At the TASK level, complex of one oxygen vacancy and 2 hydrogen atoms near the a-Al2O3/a-InGaZn4O7 interface (0.4 Å into the amorphous Al2O3 from interface 2) (remark: one site in one model; includes a wider rearrangement of the stack; the same calculation in HSE06 missed its lab check) shows a transition level above valence band of amorphous InGaZn4O7 (+2/0) of 2.25 eV.